[r2SCAN] Mg₂Rh₄Pt₂B (No. 139): G-modulus = 85.2 GPa, elastic modulus = 224 GPa, Poisson's ratio (μ) = 0.32, calculated density = 11.4 g cm⁻³, inverse volume compressibility = 203 GPa, universal elastic anisotropy index = 0.08
[r2SCAN] Mn5GaSe8 (F-43m): G-modulus = 18.3 GPa, elastic modulus = 50.2 GPa, Poisson's ratio (μ) = 0.37, calculated density = 5.23 g cm⁻³, inverse volume compressibility = 63.7 GPa, universal elastic anisotropy index = 2.4
[r2SCAN] Ba₂(O₂)F₂ (No. 12): G-modulus = 30.0 GPa, elastic modulus = 78.4 GPa, Poisson's ratio (μ) = 0.31, calculated density = 5.29 g cm⁻³, inverse volume compressibility = 67.3 GPa, universal elastic anisotropy index = 0.12
[r2SCAN] MgZn2-type DyMg₂: G-modulus = 25.0 GPa, elastic modulus = 63.4 GPa, Poisson's ratio (μ) = 0.27, calculated density = 4.54 g cm⁻³, inverse volume compressibility = 45.0 GPa, universal elastic anisotropy index = 0.14